Task: estimate the GGA-PBEsol result for cubic perovskite AgTaO3 (on the lattice of KTaO3).
Answer: bulk modulus 197 GPa

Task: estimate the r²SCAN result for Sc4GeAsTe2 [P2/m].
Answer: bulk modulus 76 GPa